Simulation summary

Formula; Symmetry; System; Method; Specific surface energy [J/m^2]
(112̄0) trigonal Fe₂Si surface; P3̄m1; Fe₂Si-terminated, with Fe₂Si beneath; r2SCAN; 2.24
CaMgNi4; F-43m; (110) surface, ending in half a plane of Ni over CaMgNi2; r2SCAN; 1.52